Calculated properties

At the r2SCAN level, MgPd6In8 (R-3, rhombohedral) shows a states at the Fermi level of 0.27 per eV per atom.
According to r2SCAN, Ni2B (Fm-3m, cubic) has a states at the Fermi level of 0.40 per eV per atom.
According to r2SCAN, Pt8Si2B (C2/m, monoclinic) has a states at the Fermi level of 0.33 per eV per atom.
According to r2SCAN, W2Mo5 (R-3m) has a states at the Fermi level of 0.50 per eV per atom.
At the r2SCAN level, La2Pt3Au4 (Fmmm, orthorhombic) shows a states at the Fermi level of 0.40 per eV per atom.
According to r2SCAN, SrAgZn2 (Pmn21, orthorhombic) has a states at the Fermi level of 0.43 per eV per atom.
At the r2SCAN level, Y2GeSi (Pmc21, orthorhombic) shows a states at the Fermi level of 0.43 per eV per atom.
At the r2SCAN level, DyFe2B2 (I4/mmm, tetragonal) shows a states at the Fermi level of 0.33 per eV per atom.
At the r2SCAN level, Ca2Pt4ZnAl3 (P-4m2, tetragonal) shows a states at the Fermi level of 0.36 per eV per atom.
According to r2SCAN, Rh3CuIn4 (I4/mmm) has a states at the Fermi level of 0.42 per eV per atom.
According to r2SCAN, RhGaSn (F-43m, cubic) has a states at the Fermi level of 0.50 per eV per atom.
According to r2SCAN, AgIn17Ga11 (Cm, monoclinic) has a states at the Fermi level of 0.36 per eV per atom.
According to r2SCAN, TcAl4 (Cm, monoclinic) has a states at the Fermi level of 0.36 per eV per atom.
At the r2SCAN level, TiNbMo (Fmm2, orthorhombic) shows a states at the Fermi level of 1.19 per eV per atom.
At the r2SCAN level, Y8NSe4S3 (R-3m, rhombohedral) shows a states at the Fermi level of 0.37 per eV per atom.
At the r2SCAN level, Sc4MgCo (F-43m, cubic) shows a states at the Fermi level of 1.09 per eV per atom.